[HSE06] Nb2TaV2C5 (space group C2/m), neutral vanadium vacancy (Vac_V), 30-atom cell, from the pure elements (remark: doubtful: it includes the strain energy of another functional's geometry): defect formation enthalpy ΔHf = 4.6 eV
[revTPSS] Pt2YBaP2 (space group P-3m1), neutral P self-interstitial (P_i), 24-atom cell, from the pure elements (remark: doubtful: it includes the strain energy of another functional's geometry): defect formation enthalpy ΔHf = 1.5 eV